Mg5Zn (#155) was studied in DFT (LDA) (remark: doubtful: it includes the strain energy of another functional's geometry), where its formation energy equals 0.01 eV/atom. Within r2SCAN+rVV10, Zr substituting for Hf in Hf2Ni3Cu4 (C2/m) (1 in 8) (remark: doubtful: it includes the strain energy of another functional's geometry) is found to have a substitution energy of 0.08 eV. Within r2SCAN+SOC, the V_La^{×} defect in KLaGeSe4 (#4) (pure-element reservoirs, 28-atom supercell) (remark: doubtful: it includes the strain energy of another functional's geometry) is found to have a formation energy of 8.30 eV. The Zn_Al defect in aluminium diboride (#191) (1 in every 8 substituted) was studied in SCAN (remark: doubtful: it includes the strain energy of another functional's geometry), where its substitution energy equals 0.81 eV. CuBSSe (I212121) was studied in HSE03+SOC, where its volume equals 15.5 Å³/atom. A neutral Al vacancy (9-fold site) in FeAl3Si2 (I4cm) (24-atom cell, from the pure elements) was studied in SevenNet-l3i5 (machine-learned potential), where its formation energy equals 0.75 eV. The Hf_Y defect in fergusonite yttrium orthoniobate (#15) (1 in every 8 substituted) was studied in WC (remark: doubtful: the moment doesn't fit the electron count, so bands are partly filled on this k-mesh), where its net spin moment of the cell equals 0.838 μB and its largest spin moment on one atom equals 0.225 μB. Fe substituting for Ga (next to 4 N) in Ga2AlN2P (P3m1) (1 in 8) was studied in DFT (PBEsol), where its density of states within about 0.4 eV of the Fermi level equals 0.201 states/eV per atom, its spin polarisation near the Fermi level equals -63.04 %, its net spin moment of the cell equals 4.274 μB and its largest spin moment on one atom equals 3.253 μB.